{"formula": "hexagonal Ru4GeV", "sg": "P-6", "xc": "DFT (PBE)", "density of states within about 0.4 eV of the Fermi energy [states/eV per atom]": 0.820}